DFT (r2SCAN) predicts that Rh5CoSc6 in #65 has a NN Sc–Co separation of 2.75 Å and a NN Sc–Rh separation of 2.76 Å. DFT (r2SCAN) predicts that TcNa2Cl2F4 in #12 has a NN Tc–F separation of 1.95 Å, a NN Na–F separation of 2.30 Å and a NN Tc–Cl separation of 2.36 Å. r2SCAN+rVV10 predicts that K2CsBP2 in #15 has a NN B–P separation of 1.77 Å, a NN K–B separation of 3.11 Å and a NN Cs–B separation of 3.40 Å. DFT (r2SCAN) gives Rh7HfAs2 in #139 a NN Rh–As separation of 2.46 Å, a NN Hf–Rh separation of 2.78 Å and a nearest-neighbour Rh–Rh distance of 2.78 Å. DFT (r2SCAN) predicts that YCe3Na4S8 in #166 has a NN Y–S separation of 2.78 Å, a NN Ce–S separation of 2.85 Å and a NN Na–S separation of 2.94 Å. r2SCAN+rVV10 predicts that ScTlRb2Br6 in #148 has a NN Sc–Br separation of 2.65 Å, a NN Tl–Br separation of 3.20 Å and a NN Rb–Br separation of 3.42 Å. DFT (r2SCAN) gives GaNi2Sc2 in #65 a nearest-neighbour Ni–Ni distance of 2.37 Å, a NN Ni–Ga separation of 2.52 Å and a NN Sc–Ni separation of 2.61 Å. r2SCAN+rVV10 gives Pu2ScCl6 in #12 a NN Sc–Cl separation of 2.51 Å and a NN Pu–Cl separation of 2.80 Å. DFT (r2SCAN) gives Sr2LaSbO6 in R-3 a NN Sb–O separation of 2.00 Å, a NN La–O separation of 2.38 Å and a NN Sr–O separation of 2.52 Å. DFT (r2SCAN) gives Zr2O9P2 in #64 a NN P–O separation of 1.51 Å and a NN Zr–O separation of 1.94 Å. r2SCAN+rVV10 gives C20H14MnO10 in #2 a NN H–O separation of 0.99 Å, a NN H–C separation of 1.08 Å, a NN C–O separation of 1.23 Å, a nearest-neighbour C–C distance of 1.36 Å and a NN Mn–O separation of 2.08 Å. DFT (r2SCAN) predicts that Au4La in #139 has a nearest-neighbour Au–Au distance of 2.68 Å and a NN La–Au separation of 3.16 Å. r2SCAN+rVV10 gives In3HgF3 in #11 a NN In–F separation of 2.27 Å and a NN Hg–In separation of 2.93 Å. r2SCAN+rVV10 predicts that TcNa2I8 in #12 has a NN Tc–I separation of 2.74 Å, a nearest-neighbour I–I distance of 2.80 Å and a NN Na–I separation of 3.13 Å. r2SCAN+rVV10 gives AuRbP in #64 a nearest-neighbour P–P distance of 2.26 Å, a NN Au–P separation of 2.38 Å and a NN Rb–P separation of 3.31 Å. r2SCAN+U predicts that FeNiLiF6 in #102 has a NN Fe–F separation of 1.94 Å, a NN Ni–F separation of 1.99 Å and a NN Li–F separation of 2.01 Å.